{"compound": "rock-salt BaS", "space_group": "Fm-3m, no. 225", "system": "(110) facet, 6.7 Å thick layer", "method": "PBE+D3(BJ)", "remark": "doubtful: it includes the strain energy of another functional's geometry", "surface formation energy [J m⁻²]": 0.9}
{"compound": "Au-Cu-Al compound AuCuAl4", "space_group": "I422, no. 97", "system": "(100) facet, 9.2 Å thick layer", "method": "PET-OMAD-S (machine-learned potential)", "surface formation energy [J m⁻²]": 1.2}
{"compound": "O3-LiMoO2", "system": "(11-20) facet, 5.5 Å thick layer", "method": "DFT (PBEsol)", "surface formation energy [J m⁻²]": 1.6}
{"compound": "indium gallium arsenide (InGa2As3)", "space_group": "Imm2, no. 44", "system": "(010) facet, 18.7 Å thick layer", "method": "DFT (r2SCAN)", "electron affinity χ [eV]": 4.2}
{"compound": "orthorhombic CsPbBr3", "space_group": "Pnma", "method": "HSE06@PBE", "calculated Eg [eV]": 3.7}
{"compound": "hafnium zirconium sulfide (HfZr2S6)", "space_group": "C2/m, no. 12", "method": "PBE+D3(BJ)", "heat of formation [eV atom⁻¹]": -1.7}
{"compound": "gold gallium sulfide (AuGaS2)", "space_group": "R3m, no. 160", "system": "atomically thin sheet, 1-layer", "method": "PET-OMat-S (machine-learned potential)", "remark": "doubtful: it includes the strain energy of another functional's geometry", "heat of formation [eV atom⁻¹]": -0.2}
{"compound": "vanadium gallium sulfide (V4GaS8)", "space_group": "F-43m, no. 216", "system": "(001) facet, 4.9 Å thick layer", "method": "DFT (PBE)", "ionization energy [eV]": 5.3}
{"compound": "ordered Rb0.5K0.5H", "space_group": "R-3m, no. 166", "method": "PET-OMAD-S (machine-learned potential)", "heat of formation [eV atom⁻¹]": -0.2}
{"compound": "fluorite-type PtAl2", "method": "DFT (LDA)", "electronic density of states near the Fermi level (within about 0.4 eV) [states/eV per atom]": 0.390}
{"compound": "PbGe2Si3C6", "space_group": "P31m", "method": "DFT (PBEsol)", "hole eff. mass (directional harmonic avg.) [mₑ]": 0.498, "G_VRH [GPa]": 142.2, "aggregate Young's modulus Y (VRH) [GPa]": 339.9, "ω_max(Γ) of the simulation cell [cm^-1]": 805.1, "mixing energy relative to GeSiC2 and PbSiC2 in the P3m1 structure [meV/atom]": -10.21, "Poisson's ratio (Voigt–Reuss–Hill average)": 0.195}
{"compound": "ordered In0.75Ga0.25N", "space_group": "Cm, no. 8", "method": "HSEsol", "calculated Eg [eV]": 1.0}
{"compound": "molybdenum iron cobalt boride (Mo4FeCoB4)", "space_group": "P4/m, no. 83", "method": "PET-OMat-S (machine-learned potential)", "heat of formation [eV atom⁻¹]": -0.4}
{"compound": "Mg2GeSiN4", "space_group": "Pc, no. 7", "system": "neutral Mg vacancy (site 2 of 2), supercell size: 32 atoms, reference: pure elements", "method": "DFT (PBE)", "ΔEf [eV]": 6.0}
{"compound": "tin oxide (SnO2)", "system": "(001) slab, ≈8 Å thick, Sn → Si substitution at the outermost Sn sites", "method": "hybrid DFT (HSE06)", "electron affinity χ [eV]": 7.1}
{"compound": "AuCu", "space_group": "P-6m2", "system": "(11-20) surface, 8.6 Å film", "method": "DFT (r2SCAN)", "calculated Eg [eV]": 0.0}
{"compound": "ordered Bi2Te0.5Se2.5", "space_group": "R3m, no. 160", "method": "PBE+D3(BJ)", "remark": "doubtful: the cell and its end members may not have kept one structure", "mixing energy relative to Bi2Te3 and Bi2Se3 in the R-3m structure [meV/atom]": -2.369}
{"compound": "strontium calcium aluminum oxide (Sr3CaAl6O13)", "space_group": "R3m, no. 160", "method": "DFT (PBEsol)", "heat of formation [eV atom⁻¹]": -3.1}
{"compound": "tantalum molybdenum carbide (Ta2MoC3)", "space_group": "C2/m, no. 12", "method": "DFT (r2SCAN)", "length of lattice vector a [angstrom]": 13.67, "b lattice parameter [angstrom]": 3.141, "lattice parameter c [angstrom]": 6.263, "crystal density [g/cm^3]": 12.52, "mean nearest-neighbour distance [angstrom]": 2.198, "β (conventional cell) [degrees]": 103.0}
{"compound": "lithium iridium rhenium oxide (Li2IrReO6)", "space_group": "R-3, no. 148", "system": "neutral Re vacancy, supercell size: 40 atoms, reference: pure elements", "method": "revPBE", "remark": "doubtful: it includes the strain energy of another functional's geometry", "ΔEf [eV]": 6.8}
{"compound": "ordered Sn0.125Si0.375Ge0.5", "space_group": "P-43m, no. 215", "system": "Al replacing Sn, substitution level 1/4", "method": "DFT (r2SCAN)", "remark": "doubtful", "substitutional energy [eV]": -0.1}
{"compound": "titanium niobium sulfide (TiNbS4)", "space_group": "Cmmm, no. 65", "system": "(010) facet, 8.4 Å thick layer", "method": "DFT (PBE)", "total DOS at the Fermi energy [states/eV per atom]": 0.676}
{"compound": "ordered Ta0.375Nb0.625N", "space_group": "P3m1, no. 156", "system": "C replacing N (site 7 of 8), C doping level: 12.5%", "method": "DFT (PBEsol)", "electronic density of states near the Fermi level (within about 0.4 eV) [states/eV per atom]": 0.222}
{"compound": "zinc-blende SnC", "space_group": "F-43m, no. 216", "system": "(110) facet, 7.1 Å layer with hydrogen surface passivation", "method": "HSE06+D3(BJ)", "electron affinity χ [eV]": 2.1}